DFT results

Within MACE-MPA-0 (machine-learned potential), ordered In0.25Ga0.75As (R3m) is found to have a V/N of 25 Å³ per atom.